First-principles data

| Formula | Case | Functional | Remark | Average ion-clamped dielectric constant ε_∞ |
|---|---|---|---|---|
| tetragonal (P42/nmc) ZrO2 with Er on 6.25% of the cation sites and compensating vacancies on 1.56% of the O sites | clamped to the polar phase's (111) plane at -2% biaxial strain, in its own lowest orientation, one quasi-random Zr30Er2O63 cell | r²SCAN | not checked against measurements; the tetragonal cell is distorted, and is tetragonal only on average | 4.98 |
| t-phase HfO2 (space group P42/nmc) with 6.25 cation% Si | ε_xx = ε_yy = -1% referred to the polar phase's (001) plane, this phase's own lowest-energy orientation, one SQS realization, Hf30Si2O64 | r²SCAN | not checked against measurements; the tetragonal cell is distorted, and is tetragonal only on average | 4.60 |
| t-phase Hf0.5Zr0.5O2 (space group P42/nmc) with 6.25 cation% Si | ε_xx = ε_yy = -2% referred to the polar phase's (001) plane, this phase's own lowest-energy orientation, one SQS realization, Hf15Zr15Si2O64 | DFT-LDA | not checked against measurements; the tetragonal cell is distorted, and is tetragonal only on average | 5.19 |
| tetragonal (P42/nmc) ZrO2 with Ge on 9.38% of the cation sites | stress-free, one quasi-random Zr29Ge3O64 cell | r²SCAN+rVV10 | not checked against measurements; the cell is held, and may deform if free | 5.01 |
| polar orthorhombic (Pca21) ZrO2 with B on 12.5% of the cation sites and compensating vacancies on 3.12% of the O sites | stress-free, one quasi-random Zr28B4O62 cell | r²SCAN+rVV10 | not checked against measurements; the polar phase is strongly distorted | 4.68 |
| tetragonal (P42/nmc) ZrO2 with La on 6.25% of the cation sites and Nb on 6.25% of the cation sites | clamped to the polar phase's (001) plane at -2% biaxial strain, in its own lowest orientation, one quasi-random Zr28La2Nb2O64 cell | DFT-LDA | not checked against measurements | 5.63 |
| orthorhombic Pca2₁ HfO2 with Ce on 6.25% of cation sites, the dopants ordered in consecutive neighbouring cation planes perpendicular to the polar phase's b axis | supercell of Hf30Ce2O64, σ_ij = 0 for all components | r²SCAN | not checked against measurements | 4.86 |
| tetragonal (P42/nmc) HfO2 with Nd on 6.25% of the cation sites and compensating vacancies on 1.56% of the O sites | stress-free, one quasi-random Hf30Nd2O63 cell | r²SCAN | not checked against measurements; the tetragonal cell is distorted, and is tetragonal only on average | 4.69 |
| polar Pca2₁ ZrO2 with cation-site Nb and anion-site N fractions of 6.25% and 3.12% respectively | unstressed, disorder represented by a single Zr30Nb2O62N2 quasirandom cell | r²SCAN+rVV10 | not checked against measurements | 5.26 |
| tetragonal (P42/nmc) ZrO2 doped with Ge on 3.12% of the cation sites, plus uncompensated vacancies on 3.12% of the O sites | unstressed, disorder represented by a single Zr31GeO62 quasirandom cell | r²SCAN | not checked against measurements | 5.45 |
| Y-doped m-HfO2 (P21/c), 18.8 cat% Y, with 4.69% compensating O vacancies | unstressed, disorder represented by a single Hf26Y6O61 quasirandom cell | r²SCAN | not checked against measurements | 4.35 |
| orthorhombic Pca2_1 HfO2 with La and Gd on 3.12% and 3.12% of the cation sites and compensating V_O on 1.56% of the O sites | unstressed, disorder represented by a single Hf30LaGdO63 quasirandom cell | GGA-PBEsol | not checked against measurements | 5.11 |
| Sc/Nb co-doped tetragonal HfO2 (P42/nmc) with 12.5% Sc and 12.5% Nb on the cation sites | unstressed, disorder represented by a single Hf24Sc4Nb4O64 quasirandom cell | HSE | not checked against measurements; the tetragonal cell is distorted, and is tetragonal only on average | 4.53 |
| tetragonal (P42/nmc) Hf0.5Zr0.5O2 with La on 6.25% of the cation sites and P on 6.25% of the cation sites | stress-free, one quasi-random Hf14Zr14La2P2O64 cell | GGA-PBEsol | not checked against measurements; the tetragonal cell is distorted, and is tetragonal only on average; the cell is held, and may deform if free | 5.16 |
| Ga-doped tetragonal (P42/nmc) ZrO2 with Ga on 6.25% of cation sites and compensating vacancies on 1.56% of O sites | ε_xx = ε_yy = +2% referred to the polar phase's (111) plane, this phase's own lowest-energy orientation, one SQS realization, Zr30Ga2O63 | r²SCAN+rVV10 | not checked against measurements; the tetragonal cell is distorted, and is tetragonal only on average | 4.97 |
| vacancy-compensated La-doped Pca2₁ ZrO2, La on 6.25% of cation sites and vacancies on 1.56% of O sites | unstressed, disorder represented by a single Zr30La2O63 quasirandom cell | r²SCAN+rVV10 | not checked against measurements | 5.01 |
| monoclinic (P21/c) ZrO2 where Y and Ce occupy 6.25% and 3.12% of the cation sites and compensating vacancies occupy 1.56% of the O sites | unstressed, disorder represented by a single Zr29Y2CeO63 quasirandom cell | r²SCAN | not checked against measurements | 4.84 |
| polar orthorhombic (Pca21) ZrO2 with Ba on 9.38% of the cation sites and compensating vacancies on 4.69% of the O sites | stress-free, one quasi-random Zr29Ba3O61 cell | r²SCAN | not checked against measurements; the polar phase is strongly distorted | 4.87 |
| Ba-doped tetragonal (P42/nmc) HfO2 with Ba on 3.12% of cation sites and compensating vacancies on 1.56% of O sites | ε_xx = ε_yy = +2% referred to the polar phase's (111) plane, this phase's own lowest-energy orientation, one SQS realization, Hf31BaO63 | r²SCAN+rVV10 | not checked against measurements; the tetragonal cell is distorted, and is tetragonal only on average | 4.74 |
| P42/nmc ZrO2 containing 12.5 cation% Al, 6.25 cation% Ge and compensating vacancies on 3.12% of O sites | unstressed, disorder represented by a single Zr26Al4Ge2O62 quasirandom cell | HSE | not checked against measurements; the tetragonal cell is distorted, and is tetragonal only on average | 4.40 |
| monoclinic (P21/c) ZrO2 with Gd on 3.12% of the cation sites, Sc on 3.12% of the cation sites and compensating vacancies on 1.56% of the O sites | stress-free, one quasi-random Zr30GdScO63 cell | HSE | not checked against measurements | 4.45 |
| monoclinic P21/c Hf0.25Zr0.75O2 doped with 3.12% Ce on the cation sites | unstressed, disorder represented by a single Zr24Hf7CeO64 quasirandom cell | r²SCAN+rVV10 | not checked against measurements | 4.89 |
| Hf0.25Zr0.75O2 (Pca2₁) | unstressed, disorder represented by a single Zr24Hf8O64 quasirandom cell | HSE | not checked against measurements | 4.62 |
| tetragonal polymorph of Hf0.75Zr0.25O2 (P42/nmc) | unstressed, disorder represented by a single Hf24Zr8O64 quasirandom cell | HSE | not checked against measurements | 4.54 |
| Si/Ti co-doped tetragonal HfO2 (P42/nmc) with 3.12% Si and 3.12% Ti on the cation sites | unstressed, disorder represented by a single Hf30SiTiO64 quasirandom cell | r²SCAN+rVV10 | not checked against measurements; the tetragonal cell is distorted, and is tetragonal only on average | 4.74 |
| La-doped tetragonal (P42/nmc) Hf0.5Zr0.5O2 with La on 12.5% of cation sites and compensating vacancies on 3.12% of O sites | ε_xx = ε_yy = +2% referred to the polar phase's (111) plane, this phase's own lowest-energy orientation, one SQS realization, Hf14Zr14La4O62 | r²SCAN+rVV10 | not checked against measurements; the tetragonal cell is distorted, and is tetragonal only on average | 4.80 |
| Y/Nb co-doped tetragonal ZrO2 (P42/nmc) with 6.25% Y and 6.25% Nb on the cation sites | ε_xx = ε_yy = -2% referred to the polar phase's (001) plane, this phase's own lowest-energy orientation, one SQS realization, Zr28Y2Nb2O64 | GGA-PBEsol | not checked against measurements | 5.59 |
| Sc/Nb co-doped tetragonal Hf0.5Zr0.5O2 (P42/nmc) with 12.5% Sc and 12.5% Nb on the cation sites | unstressed, disorder represented by a single Hf12Zr12Sc4Nb4O64 quasirandom cell | r²SCAN+rVV10 | not checked against measurements | 5.05 |
| Mn-doped tetragonal (P42/nmc) Hf0.5Zr0.5O2 with Mn on 3.12% of cation sites and compensating vacancies on 1.56% of O sites | unstressed, disorder represented by a single Zr16Hf15MnO63 quasirandom cell | DFT-LDA | not checked against measurements | 5.43 |
| tetragonal (P42/nmc) Hf0.5Zr0.5O2 with Se on 3.12% of the anion sites | unstressed, disorder represented by a single Hf16Zr16O62Se2 quasirandom cell | r²SCAN | not checked against measurements; the tetragonal cell is distorted, and is tetragonal only on average | 5.06 |
| tetragonal (P42/nmc) Hf0.5Zr0.5O2 with La on 12.5% of the cation sites, Ce on 6.25% of the cation sites and compensating vacancies on 3.12% of the O sites | stress-free, one quasi-random Hf13Zr13La4Ce2O62 cell | r²SCAN+rVV10 | not checked against measurements; the tetragonal cell is distorted, and is tetragonal only on average | 4.98 |
| orthorhombic Pca2_1 ZrO2 with Al and Gd on 3.12% and 3.12% of the cation sites and compensating V_O on 1.56% of the O sites | unstressed, disorder represented by a single Zr30AlGdO63 quasirandom cell | DFT-LDA | not checked against measurements | 5.37 |